Calculated properties

Ni2Co5CuAl8 (space group Amm2); BEEF-vdW; magnetization M: 0.1 μB per atom
LaYMo2O8 (space group I-4m2, tetragonal); AM05; magnetization M: 0.2 μB per atom